RhFe3Si4 [#146] was studied in HSE12s, where its density of states within about 0.2 eV of the Fermi level equals 0.175 states/eV per atom, its spin polarisation near the Fermi level equals 11.01 % and its largest spin moment on one atom equals 2.865 μB.
Within BLYP+SOC, Nb2MoO6 [P-31m] is found to have a density of states within about 0.2 eV of the Fermi level of 0.719 states/eV per atom.